1. ordered GeAs0.5P0.5 [Aem2], superlattice period 2 + 2: r²SCAN As–neighbour distance averaged over the 5 closest atoms 2.605 angstrom